First-principles data

Compound  Symmetry  System  Method  Remark  Result
amorphous InGaZnO₄  -  O atom (bonded to 3 Ga; 2.80 Å from the defect) at an O vacancy (charge 0; the missing O was bonded to 2 In, 1 Ga and 1 Zn; nearest metals Ga at 1.4 Å, In at 2.0 Å, Zn at 2.5 Å, In at 2.7 Å and Zn at 3.2 Å)  r²SCAN  not checked against measurements; a learned potential made the glass; with the core hole its sign may differ  initial-state O 1s binding-energy shift (relative to its element's mean in the defect-free film) -0.17 eV; initial-state O 1s binding-energy shift (relative to the same atom without the defect) -0.21 eV
perovskite CaTiO3  -  (111) film at -2% biaxial strain, space group P21/c, pseudocubic axes a ≤ b ≤ c  PBEsol on r²SCAN+rVV10 geometries  not checked against measurements  mean Born effective charge of Ca along a 2.40 e; mean Born effective charge of Ca along b 2.45 e; mean Born effective charge of Ca along c 2.45 e; mean Born effective charge of Ti along a 7.04 e; mean Born effective charge of Ti along b 6.92 e; mean Born effective charge of Ti along c 6.92 e
the reaction CH3CHCHC(CH3)O* → CH3CCHC(CH3)O* + H* on Mo(110)  -  -  optB88-vdW//rev-vdW-DF2  not checked against measurements  reaction energy (each species adsorbed separately) -0.72 eV
elemental silicon (Si)  -  substitutional Mo, charge -1, spin 1/2, about D2d symmetry, nucleus: Si with 4 Si at 2.36 Å, 6.67 Å from the atom with the most spin, mean of 8 alike  HSE06  the isotropic part lacks core polarization  isotropic ²⁹Si hyperfine coupling a 1.54 MHz; axial ²⁹Si hyperfine coupling b (A∥ = a + 2b) 0.04 MHz
amorphous SiO₂ with 4.1 OH per 100 Å² of surface  -  MoO2Cl2 adsorbed on a full inhibitor layer of 1,3-diisopropylimidazol-2-ylidene (bound by IiPr + H* → C9H17N2*; 0.7 per nm²), 1.45 nm² cell, gas at 10 Pa  transition-state theory on r²SCAN+rVV10  not checked against measurements; one patch of a glass that a learned potential made; the slab has a lower form; with estimated vibrations  log10 of the equilibrium fractional coverage by the intact molecule, ignoring reactions (400 °C) -1.9
elementary step cyclo[C(CF₃)CHC(CF₃)OSiHO]* → cyclo[C(CF₃)CHC(CF₃)OSiO]* + H* on the Ir(211) surface  -  -  harmonic transition-state theory on optB88-vdW//rev-vdW-DF2  the same calculation in rev-vdW-DF2 missed its lab check on barriers; the saddle is mainly another motion than the bond's breaking  log10 of the forward rate constant in s⁻¹ (200 °C) 8.6; log10 of the forward rate constant in s⁻¹ (300 °C) 9.4; log10 of the forward rate constant in s⁻¹ (400 °C) 9.9; log10 of the backward rate constant in s⁻¹ (300 °C, per site at unit coverages) 3.9
LiCa₂Ge₃  Pnnm, orthorhombic  r2SCAN structure, axes c < a < b  r²SCAN  -  mean Fermi velocity 6.11 ×10⁵ m/s
gas-phase dissociative ionization e⁻ + CF2=CFCH=CH2 → C2F3⁺ + C2H3 + 2 e⁻  -  parent molecule: 1,1,2-trifluoro-1,3-butadiene  CCSD(T)//ωB97X-D3(BJ)  a ground state's spin is unsure  thermochemical threshold energy at 0 K 15.43 eV
trisilicon tetranitride (Si₃N₄)  -  N knock-on, β-Si3N4 structure, off the threefold axes, bonded to 3 Si, 182-atom cell at 0 K, kicked along [-0.28 -0.4 0.68 1], 27° from pointing at a bonded neighbour, on a line that passes 0.5 Å from the N atom 2.8 Å ahead  r²SCAN molecular dynamics  not checked against measurements; from the kinematics of one head-on collision with a free atom  minimum Xe ion energy to give the threshold recoil (for any lasting damage) 74.6 eV; minimum electron energy to give the threshold recoil (for any lasting damage) 145 keV
a shorted capacitor of polar (Pca21) Hf0.5Zr0.5O2 (001) between W(110) electrodes  -  6 cation planes thick, ordered alloy, bcc W strained to fit the film, abrupt single-domain model, polarization counted from cubic fluorite  TASK on r²SCAN+rVV10 geometries  the same calculation in r2SCAN+rVV10 missed its lab check; the film is so thin that its interfaces distort its middle; includes any change in the interface's bonding  change in the electron barrier on polarization switching (pointing away from the electrode minus toward it) -0.29 eV
amorphous ternary oxide containing gallium and zinc in a mole ratio of 2 to 1  -  Ga atom (bonded to 5 O; 3.75 Å from the defect) at interstitial H (charge -1; as a hydroxyl; nearest metals Zn at 2.6 Å, Zn at 2.6 Å, Zn at 2.6 Å, Zn at 2.7 Å and Zn at 2.7 Å)  r²SCAN  such values missed their lab check; a learned potential made the glass; metals trap two of the electrons, and in HSE06 such forms are almost never as stable as charge +1; includes a lasting rearrangement of the glass  quadrupole coupling C_Q of ⁷¹Ga -14.7 MHz; field-gradient asymmetry η 0.35
bare Rh(111)  -  surface Rh atom (bonded to H and 9 Rh; level with the adsorbate-free surface's top heavy atom; one of 2 alike) beside reacted CH2 (split into CH (on Rh) and H (on Rh)), coverage 1.01 per nm²  r²SCAN ΔSCF on r²SCAN+rVV10 geometries  other products may be lower  core-level Rh 3d5/2 binding energy (from the Fermi level, calibrated to one measured line) 306.75 eV; core-level Rh 3d5/2 binding-energy shift (relative to the substrate's own line) -0.47 eV; initial-state part of the Rh 3d5/2 shift (relative to the substrate's own line) -0.52 eV; final-state (screening) part of the Rh 3d5/2 shift (relative to the substrate's own line) 0.05 eV
reaction Hf(N(CH3)2)(NH3)* → Hf(N(CH3)2)* + NH3* on Hf/N-terminated HfN(100)  -  -  harmonic transition-state theory on r²SCAN+rVV10//rev-vdW-DF2  the same calculation in rev-vdW-DF2 missed its lab check on barriers; the program warned about an electronic state  log10 of the forward rate constant in s⁻¹ (200 °C) 2.1; log10 of the forward rate constant in s⁻¹ (300 °C) 3.8; log10 of the forward rate constant in s⁻¹ (400 °C) 5.1; log10 of the backward rate constant in s⁻¹ (300 °C, per site at unit coverages) 4.6
the gas-phase reaction Zr(OMe)4(PMe3) → Zr(OMe)4 + PMe3  -  -  a collision-limit estimate on r²SCAN-D4//PBE0-D3(BJ)  not checked against measurements  log10 of an upper bound on the high-pressure rate constant in s⁻¹ (200 °C) 12.3
substitution of NO₂⁻ for H₂O in aqueous [Ga(H₂O)₆]³⁺ to form [Ga(NO₂)(H₂O)₅]²⁺  -  ligand, in any protonation state: nitrite  PBE0-D3(BJ)/SMD//B3LYP-D4 with 12 explicit outer waters  the same calculation in ωB97M-V/SMD missed its lab check; the method's mean absolute error on like measurements is 2.2 log units  log10 of the binding constant at 25 °C 3.0
free pair of neutral calcium and cesium atoms  -  lowest electronic state found, relative to the separate atoms  scalar-relativistic Hartree-Fock  not checked against measurements  interaction energy (3.25 Å apart) 1.038 eV; interaction energy (3.5 Å apart) 0.722 eV; interaction energy (3.75 Å apart) 0.475 eV; interaction energy (4 Å apart) 0.262 eV
gas-phase dissociation CF3COMe → CF3C(O)CH2 + H  -  parent molecule: 1,1,1-trifluoroacetone  CCSD(T)//ωB97X-D3(BJ)  not checked against measurements  bond dissociation energy at 0 K 4.10 eV
bare TiN(100)  -  C atom (bonded to 3 H and C; one of 3 alike) of intact adsorbed GaEt3, coverage 0.86 per nm²  r²SCAN ΔSCF on r²SCAN+rVV10 geometries  not checked against measurements  initial-state part of the C 1s shift (relative to C bonded to 3 H and C in gaseous GaEt3, after adding the adsorbate-free surface's work function) -0.05 eV
V_O near an interface of HfO₂/SiO₂/Si(001)  -  0.3 Å into the Si from interface 1, the upper (001) face of Si against SiO2, total charge 0, reaction: Si-Si + H2O → Si-OH + H-Si  r²SCAN+rVV10 + transition-state theory with a kT/h prefactor  one path at one site in one model; not checked against measurements  log10 of the zero-point-corrected forward rate per second (at 125 °C) -25.8; log10 of the zero-point-corrected forward rate per second (at 400 °C) -9.8; log10 of the zero-point-corrected reverse rate per second (at 125 °C) -6.7; log10 of the zero-point-corrected reverse rate per second (at 400 °C) 1.5
the gas-phase dissociation Ir(CO)2(NO) → Ir(CO)2 + NO  -  -  ωB97M-V//ωB97X-D3(BJ)  not checked against measurements; unsure, as CCSD(T) disagrees  bond dissociation energy at 0 K 1.69 eV
gaseous Ga(PH3)⁻  -  triplet, anion of: (phosphine)gallium  ωB97X-D3(BJ)  -  Hirshfeld charge on the Ga atom -0.81 e; Hirshfeld charge on the phosphine ligand -0.19 e; Hirshfeld spin population on the Ga atom 1.51; Hirshfeld spin population on the phosphine ligand 0.48
the gas-phase reaction PH2(iPr) → PH3 + propene  -  -  transition-state theory on ωB97M(2)//PBE0-D3(BJ)  not checked against measurements  log10 of the high-pressure rate constant in s⁻¹ (200 °C) -19.3; log10 of the high-pressure rate constant in s⁻¹ (300 °C) -13.6; log10 of the high-pressure rate constant in s⁻¹ (400 °C) -9.5
gas-phase dissociation WCp(CO)(NO) → WCp(CO) + NO  -  -  r²SCAN-D4//ωB97X-D3(BJ)  not checked against measurements; a ground state's spin is unsure  bond dissociation energy at 0 K 4.27 eV
single Mn atom on freestanding 1H-WSe₂ monolayer with one Se vacancy in the top Se layer  -  -  r²SCAN+rVV10  not checked against measurements; assumes that the spin changes freely  barrier to pass through the sheet from where it lands (from above) 3.63 eV; barrier to pass through the sheet from where it lands (from below) 1.38 eV